DFT results

r2SCAN meta-GGA gives W at the Σ17 (530)[001] symmetric tilt boundary in bcc Mo (substituting for Mo 3.0 Å from the boundary plane, one solute atom per 0.87 nm²) (remark: this method missed its lab check) an E_seg relative to a substitutional site in bulk Mo (negative if bound) of 0.03 eV.